Q: What does hybrid DFT (HSE06) give for an O atom (bonded to 2 Si at 1.59 to 1.65 Å with an angle of 165°; 1.6 Å from the defect's centre; 0.3 Å into the amorphous SiO2 from the interface) at a Si dangling bond (backed by two Si and one O) (charge +1; 1.0 Å into the Si from the interface) in a stack of SiO2 on Si(001) under 1.5% biaxial tension (remark: one small model of the interface)?
A: The intrinsic-atomic-orbital (IAO) charge of O (ground state) is -0.86 e.